First-principles data

crystal; symmetry; case; method; remark; result
Tl2SiS3; P-1; sulfur-on-thallium antisite (S_Tl), 2i position, fractional coordinates 0.06, 0.11, 0.17; HSE06; -; "transition level above valence band (+1/-1) 1.07 eV; transition level below conduction band (+1/-1) 1.57 eV"
C6H4CuN5; P-1; -; r2SCAN+rVV10; -; "layer spacing in the crystal 6.26 Å; shortest contact between layers 2.32 Å"
MgCu2SiSe4; Pmn21; silicon-on-magnesium antisite (Si_Mg); r2SCAN with HSE06 band edges; -; "zero phonon line (electron capture at charge +1) 1.30 eV; relaxation energy (electron capture at charge +1) 0.38 eV; mean phonon energy (electron capture at charge +1) 25 meV; lower bound on the Huang Rhys factor (electron capture at charge +1) 15.5; classical barrier to nonradiative capture (electron capture at charge +1) 0.55 eV; emission peak if radiative (electron capture at charge +1) 0.92 eV"
C4H6DyFO6; C2/m; (110) face, terminated by O over DyHO, from the bulk band edges; HSE06; 4f levels left out; electron affinity 1.90 eV
wurtzite InP; P63mc; interstitial H; HSE06; -; "transition level above valence band (+1/-1) 1.26 eV; transition level below conduction band (+1/-1) 0.22 eV"
pyrite-type CdS2; Pa-3; S vacancy; HSE06; -; "transition level above valence band (0/-4) 1.50 eV; transition level below conduction band (0/-4) 0.70 eV"
magnesium tantalate (MgTa2O6); Pbcn; native oxygen interstitial (O_i); r2SCAN with HSE06 band edges; -; "zero phonon line (electron capture at charge +1) 4.21 eV; relaxation energy (electron capture at charge +1) 1.29 eV; mean phonon energy (electron capture at charge +1) 73 meV; lower bound on the Huang Rhys factor (electron capture at charge +1) 17.6; classical barrier to nonradiative capture (electron capture at charge +1) 1.65 eV; emission peak if radiative (electron capture at charge +1) 2.92 eV"
InSb2S4Cl; C2/m; sulfur-site vacancy (V_S), 4i site, fractional coordinates 0.04, 0, 0.22, growth regime where this defect forms most readily; r2SCAN+rVV10 with HSE06 band edges; further charges may be stable; formation energy with Fermi level in mid gap 0.97 eV